DFT (r2SCAN) predicts that As1 Br1 Cd3 Cl2 (Pm) has a calculated bandgap of 1.16 eV.

DFT (PBEsol) gives As2 Fe1 Pd1 Sr1 (F222) (+2.4% [001] uniaxial strain, lateral dimensions fixed) a density of states within about 0.4 eV of the Fermi energy of 0.583 states/eV per atom, a largest local magnetic moment (spin contribution) of 2.288 Bohr magnetons, an energy difference ΔE with respect to the unstrained lattice of 1.717 meV per atom and a tension-positive uniaxial stress of 1.398 GPa.

SevenNet-l3i5 (machine-learned potential) predicts that Ga1 H1 Na1 P1 (P6₃mc) has a lowest zone-center optical phonon frequency (negative if imaginary) of 51.37 cm^-1.

DFT (PBEsol) gives ordered In₀.₆₂₅Ga₀.₂₅Al₀.₁₂₅N (P3m1) (under +3.38% shear between [11̄00] and [112̄0]) (remark: doubtful: the gap is so narrow that the bands may be crossed or inverted) a calculated lowest direct bandgap of 0.083 eV.

Experiment gives unstrained SiC (α, hexagonal, P63mc) a hole mass of 1 m_e. AK13 predicts that 15R-SiC (R3m) (+0.75% shear strain between [11-20] and [1-100]) has a hole eff. mass (directional harmonic avg.) of 0.796 m_e.

DFT (r2SCAN) gives Nb8 Ta1 Zr3 (R3m) (biaxially strained by +1% in the (101̄0) plane, cell otherwise fixed) a ⟨d_NN⟩ of 2.901 Å, a minimum first-shell distance around Zr of 3.182 Å and a maximum distance from Zr to its first-shell neighbors of 3.457 Å.

MS-B86bl predicts that As1 Bi1 Sb2 Sc4 (P2/m) has a density of states within about 0.2 eV of the Fermi energy of 0.165 states/eV per atom.

DFT (PBEsol) predicts that Cd1 Se7 Zn6 (R3m) has a calculated lowest direct bandgap of 0.838 eV.